stannite Cu2ZnSiTe4 by HSE06 → calculated direct band gap 1.16 eV [experimental value: band gap = 1.47 eV (tetragonal)]
orthorhombic dicesium sulfide (Cs2S) (Pnma) by HSE06 → calculated direct band gap 3.30 eV
rhombohedral rhodium(III) fluoride (RhF3) (R-3c) by HSE06 → calculated band gap 3.21 eV
orthorhombic ZrVP (Pnma), (112) face by r²SCAN → workfunction 3.85 eV
orthorhombic Nd3Ag4Si4 (Immm), (121) face by r²SCAN (remark: on (121), nearest to Si) → dissociative chemisorption energy of H2 with fragments on neighbouring sites at the r²SCAN level -0.61 eV
cubic Ca3PI3 (Pm-3m) by r²SCAN+rVV10 → ρ_calc 3.81 g/cc, energy relative to the most stable decomposition products 120 meV atom⁻¹, atomisation energy per atom 3.72 eV/atom
orthorhombic sodium cuprate(III) (NaCuO2) (Cmcm) by a learned potential, on slabs that it relaxed and DFT didn't → average surface energy of the equilibrium crystal shape from slabs relaxed with a machine-learned potential rather than DFT 0.49 J/m², percentage area of the dominant form in the equilibrium habit, from slabs optimised with a machine-learned interatomic potential and not DFT 68 %, Wulff shape flatness (MLIP-relaxed slabs, no DFT relaxation) 2.2, Wulff shape elongation (MLIP-relaxed slabs, no DFT relaxation) 1.95, Wulff shape sphericity (MLIP-relaxed slabs, no DFT relaxation) 0.73
orthorhombic TaVO5 (Pnma), H at an interstitial site by the study of a defect (r²SCAN+rVV10, against HSE06's band edges, with one trapped carrier's self-interaction removed) → E_form (mid-gap Fermi level, growth conditions favoring the defect) -0.45 eV